* rock-salt AgCl (space group No. 225): PBE0 magnetic moment per atom 0.00 Bohr magnetons per atom
* monoclinic ScS2CN (space group No. 11): r²SCAN+rVV10 magnetic moment per atom 0.00 Bohr magnetons per atom
* trigonal K2O (space group No. 164): r²SCAN+rVV10 magnetic moment per atom 0.00 Bohr magnetons per atom
* triclinic ReBiCs2O6 (space group No. 2): r2SCAN magnetic moment per atom 0.00 Bohr magnetons per atom